First-principles data

[GGA-PBE] trigonal Ga₃PAs₂ (P3m1, No. 156): computed energy gap = 0.52 eV